Simulation summary

compound  case  method  remark  energy relative to the polar o-phase (Pca2_1) film [meV per formula unit]
polar orthorhombic (Pca21) Hf$_{0.5}$Zr$_{0.5}$O$_2$ with Sr on 3.12% of the cation sites and compensating vacancies on 1.56% of the O sites  film constrained in plane to the (001) net of the polar phase, biaxially strained by +2%, own lowest-energy orientation, alloy modeled by one Zr$_{16}$Hf$_{15}$SrO$_{63}$ SQS  HSE06 on r2SCAN+rVV10 geometries  not checked against measurements  -14.0
Gd-doped, O-deficient tetragonal ZrO$_2$ (P42/nmc) with Gd on 12.5% of cation sites and compensating vacancies on 3.12% of O sites  film constrained in plane to the (001) net of the polar phase, biaxially strained by 0%, own lowest-energy orientation, alloy modeled by one Zr$_{28}$Gd$_4$O$_{62}$ SQS  LDA  the same calculation in r2SCAN+rVV10 missed its lab check; a more distorted form of the stress-free polar phase is lower; the tetragonal cell is distorted, and is tetragonal only on average  -43.3
antipolar o-HfO$_2$ (Pbca) with 6.25% of cation sites occupied by Y and 6.25% by Ta  film constrained in plane to the (001) net of the polar phase, biaxially strained by -2%, own lowest-energy orientation, alloy modeled by one Hf$_{28}$Y$_2$Ta$_2$O$_{64}$ SQS  r2SCAN  not checked against measurements  -43.7
Gd-doped, O-deficient tetragonal HfO$_2$ (P42/nmc) with Gd on 6.25% of cation sites and compensating vacancies on 1.56% of O sites  film constrained in plane to the (111) net of the polar phase, biaxially strained by +2%, own lowest-energy orientation, alloy modeled by one Hf$_{30}$Gd$_2$O$_{63}$ SQS  HSE06 on r2SCAN+rVV10 geometries  the same calculation in r2SCAN+rVV10 missed its lab check; the tetragonal cell is distorted, and is tetragonal only on average  12.3
antipolar orthorhombic (Pbca) HfO2 with Al on 12.5% of the cation sites and compensating vacancies on 3.12% of the O sites  clamped to the polar phase's (001) plane at 0% biaxial strain, in its own lowest orientation, one quasi-random Hf28Al4O62 cell  PBEsol  not checked against measurements; a more distorted form of the stress-free polar phase is lower  4.8
polar orthorhombic (Pca21) Hf$_{0.5}$Zr$_{0.5}$O$_2$ with Sn on 6.25% of the cation sites  film constrained in plane to the (001) net of the polar phase, biaxially strained by 0%, own lowest-energy orientation, alloy modeled by one Hf$_{15}$Zr$_{15}$Sn$_2$O$_{64}$ SQS  r2SCAN  not checked against measurements  0.0
polar orthorhombic HfO$_2$ (No. 29) with 3.12% of the anions replaced by N and 1.56% of the O sites vacant to balance charge  Hf$_{32}$O$_{61}$N$_2$ supercell in its lowest-energy orientation, clamped to the -2% biaxially strained (001) plane of the polar phase  HSE06 on r2SCAN+rVV10 geometries  not checked against measurements  -36.3
ZrO$_2$ + 6.25 at.% Er (cation basis), orthorhombic Pbca, antipolar, with 1.56% of O sites empty to balance the dopant charge  film constrained in plane to the (111) net of the polar phase, biaxially strained by 0%, own lowest-energy orientation, alloy modeled by one Zr$_{30}$Er$_2$O$_{63}$ SQS  PBEsol  not checked against measurements  -6.9
Ga-doped, O-deficient tetragonal ZrO$_2$ (P42/nmc) with Ga on 6.25% of cation sites and compensating vacancies on 1.56% of O sites  film constrained in plane to the (001) net of the polar phase, biaxially strained by -3%, own lowest-energy orientation, alloy modeled by one Zr$_{30}$Ga$_2$O$_{63}$ SQS  HSE06 on r2SCAN+rVV10 geometries  the same calculation in r2SCAN+rVV10 missed its lab check  -36.4
non-polar Pbcn phase of Hf$_{0.5}$Zr$_{0.5}$O$_2$ with 6.25% of the cations replaced by Al and 6.25% by Ta  film constrained in plane to the (001) net of the polar phase, biaxially strained by 0%, own lowest-energy orientation, alloy modeled by one Hf$_{14}$Zr$_{14}$Al$_2$Ta$_2$O$_{64}$ SQS  r2SCAN  not checked against measurements  40.6
Pca2₁ HfO$_2$ with La on 6.25% and Nb on 6.25% of the cation sites  film constrained in plane to the (001) net of the polar phase, biaxially strained by +2%, own lowest-energy orientation, alloy modeled by one Hf$_{28}$La$_2$Nb$_2$O$_{64}$ SQS  LDA  not checked against measurements  -10.1
La-doped, O-deficient tetragonal HfO$_2$ (P42/nmc) with La on 6.25% of cation sites and compensating vacancies on 1.56% of O sites  film constrained in plane to the (001) net of the polar phase, biaxially strained by -3%, own lowest-energy orientation, alloy modeled by one Hf$_{30}$La$_2$O$_{63}$ SQS  r2SCAN+rVV10  this method missed its lab check; the tetragonal cell is distorted, and is tetragonal only on average  33.1
Y-doped, O-deficient tetragonal HfO$_2$ (P42/nmc) with Y on 6.25% of cation sites and compensating vacancies on 1.56% of O sites  film constrained in plane to the (111) net of the polar phase, biaxially strained by -3%, own lowest-energy orientation, alloy modeled by one Hf$_{30}$Y$_2$O$_{63}$ SQS  PBEsol  the same calculation in r2SCAN+rVV10 missed its lab check; the tetragonal cell is distorted, and is tetragonal only on average  -30.0
antipolar orthorhombic Pbca Hf$_{0.5}$Zr$_{0.5}$O$_2$ with a cerium cation fraction of 6.25%  film constrained in plane to the (001) net of the polar phase, biaxially strained by +3%, own lowest-energy orientation, alloy modeled by one Hf$_{15}$Zr$_{15}$Ce$_2$O$_{64}$ SQS  r2SCAN+rVV10  not checked against measurements  -19.9
polar orthorhombic (Pca21) HfO2 with Mg on 6.25% of the cation sites and compensating vacancies on 3.12% of the O sites  clamped to the polar phase's (111) plane at 0% biaxial strain, in its own lowest orientation, one quasi-random Hf30Mg2O62 cell  r2SCAN  not checked against measurements  0.0
Y-doped, O-deficient tetragonal HfO$_2$ (P42/nmc) with Y on 12.5% of cation sites and compensating vacancies on 3.12% of O sites  film constrained in plane to the (001) net of the polar phase, biaxially strained by +2%, own lowest-energy orientation, alloy modeled by one Hf$_{28}$Y$_4$O$_{62}$ SQS  r2SCAN+rVV10  this method missed its lab check; the tetragonal cell is distorted, and is tetragonal only on average  2.3